Q: What does PBEsol on HSE06 geometries give for the Ge_Zr–F_i complex in m-zirconia (charge 0, spin 1/2, about C1 symmetry, nucleus: Zr with 7 O at 2.08 to 2.36 Å and 1 F at 2.15 Å, 2.21 Å from the atom with the most spin) (remark: a lower, rearranged state exists; the sign means little, as η is near 1)?
A: The C_Q(⁹¹Zr) is -27.2 MHz.